Calculated properties

Q: What does r2SCAN ΔSCF on r2SCAN+rVV10 geometries give for a C atom (in C3H7ClSi; bonded to 2 H, C and Si) of the adsorbed product of the step O-H* + O-Si(nPr)Cl2* → (O)2Si(nPr)Cl* + HCl (earlier: Si(nPr)Cl3 binds at O-H and loses Cl as HCl) on a-SiO2 functionalized with OH at 4.1 groups/nm² (coverage 0.69 per nm²) (remark: not checked against measurements; one small patch, and a learned potential made the glass; the surface is metastable, as it has a lower form; the product may have lower forms)?
A: The core-level C 1s binding-energy shift (relative to C bonded to 2 H, C and Si in gaseous Si(nPr)Cl3) is -0.40 eV, the initial-state part of the C 1s shift (relative to C bonded to 2 H, C and Si in gaseous Si(nPr)Cl3) is 0.05 eV and the final-state (screening) part of the C 1s shift (relative to C bonded to 2 H, C and Si in gaseous Si(nPr)Cl3) is -0.45 eV.

Q: What does PBEsol ΔSCF on r2SCAN+rVV10 geometries give for a C atom (in C4H11NSi; bonded to 3 H and C; C-C 1.52 Å) of reacted SiH3(NEt2) (split into C4H11NSi (on Al and Ru) and 2 × H (on Ru)) on bare RuAl(110) (coverage 1.00 per nm²) (remark: not checked against measurements; other products may be lower; the hole is probably overscreened in this small cell; a charge-transfer final state, so the main line may lie higher)?
A: The core-level C 1s binding-energy shift (relative to C bonded to 3 H and C in gaseous SiH3(NEt2), after adding the adsorbate-free surface's work function) is -0.44 eV.